Simulation summary

We ran HISS on Mg6HgSe3Te4 in R3m and found that its atomic volume is 30.5 Å³/atom.

When Zr2TaRh in Cmmm is calculated with DFT (PBEsol), the atomic volume is 18.4 Å³/atom.

We ran MACE-MPA-0 (machine-learned potential) on trigonal Ba3OS2 in P-3m1, No. 164 (+0.8% strain applied along the [1-100] axis) and found that its atomic volume is 29.5 Å³/atom.

We ran BLYP on trigonal MgHg2SSe2 in P3m1, No. 156 and found that its atomic volume is 24.2 Å³/atom.

When rhombohedral In3O2 in R-3m, No. 166 is calculated with r2SCAN+D3(BJ), the atomic volume is 18.1 Å³/atom.

When trigonal ordered AlTlS0.5Se1.5 in P3m1, No. 156 is calculated with DFT (PBEsol), the atomic volume is 22.4 Å³/atom.

We ran DFT (PBEsol) on HfZr2TiN4 in Pmmm and found that its atomic volume is 11.2 Å³/atom.

We ran PET-OMat-S (machine-learned potential) on monoclinic Sn3SSe2 in C2/m, No. 12 and found that its atomic volume is 26.8 Å³/atom.

We ran HSE06 hybrid DFT on tetragonal Pd2PtSn in P4/mmm, No. 123 ((001) plane strained biaxially by -3%) and found that its atomic volume is 15.6 Å³/atom.

We ran r2SCAN meta-GGA on ordered chalcopyrite ZnSnP2 and found that its atomic volume is 22.6 Å³/atom.

When rhombohedral NiB4 in R-3m, No. 166 ((0001) plane strained biaxially by +2%) is calculated with SG4, the atomic volume is 7.4 Å³/atom.

When orthorhombic CdBe4S2Se3 in Imm2, No. 44 is calculated with rVV10, the atomic volume is 18.4 Å³/atom.